Calculated properties

| formula | symmetry | system | method | result |
|---|---|---|---|---|
| WMoSe4 | C2/m, No. 12 | - | r2SCAN+rVV10 | cell length a 26.88 angstrom; b lattice parameter 3.308 angstrom; c 5.731 angstrom; ρ_calc 7.948 g/cm^3; average nearest-neighbor distance ⟨dNN⟩ 2.530 angstrom; ∠(a, c) of the conventional cell 102.3 ° |
| beta-HgS | F-43m | (110) surface, 14.6 Å film | HSE06 | electron affinity (EA) 4.89 eV |